ScSiI(0001) slab (P-3m1, no. 164) / r2SCAN+rVV10 / surface energy σ 0.1 J/m^2
AgCu<sub>2</sub>SbSe<sub>4</sub>(001) slab (I-42m, no. 121) / r²SCAN / surface energy σ 0.3 J/m^2
Ba<sub>17</sub>CdCr<sub>12</sub>S<sub>36</sub>(1-11) slab (P1, no. 1) / r²SCAN (remark: may be polar) / surface energy σ 0.6 J/m^2
SrIr<sub>2</sub>Ge<sub>2</sub>(001) slab (I4/mmm, no. 139) / r²SCAN / surface energy σ 0.9 J/m^2
Pb7HfSn8Te16 (P1), (111) surface / r²SCAN / surface energy σ 0.2 J/m^2
Ti5CoSb2 (I4/mcm), (110) surface / r²SCAN / surface energy σ 1.2 J/m^2
BaPbBi4Nb4O18 (Amm2), (111) surface / r²SCAN / surface energy σ 0.8 J/m^2
Bi<sub>10</sub>Mo<sub>3</sub>O<sub>24</sub>(31-2) slab (C2, no. 5) / r²SCAN / surface energy σ 0.5 J/m^2
GePN<sub>3</sub>(20-1) slab (P2<sub>1</sub>, no. 4) / r²SCAN / surface energy σ 1.5 J/m^2
NaNbO<sub>2</sub>(0001) slab (P6<sub>3</sub>/mmc, no. 194) / r2SCAN+rVV10 (remark: may be polar) / surface energy σ 2.1 J/m^2
MnFeB(100) slab (C2/m, no. 12) / r²SCAN / surface energy σ 2.3 J/m^2
chalcopyrite MgSnP<sub>2</sub>(211) slab / r²SCAN / surface energy σ 0.9 J/m^2
double perovskite NaLa<sub>2</sub>RuO<sub>6</sub>(001) slab / r²SCAN (remark: may be polar) / surface energy σ 1.3 J/m^2
Hf<sub>2</sub>CoCuSn<sub>2</sub>(01-13) slab (P3m1, no. 156), NM calculation / r²SCAN / surface energy σ 1.8 J/m^2
FeCoP (Pnma), (210) surface / r²SCAN / surface energy σ 1.6 J/m^2
Mn<sub>4</sub>Co<sub>5</sub>Ga(10-14) slab (R-3m, no. 166) / r²SCAN / surface energy σ 2.5 J/m^2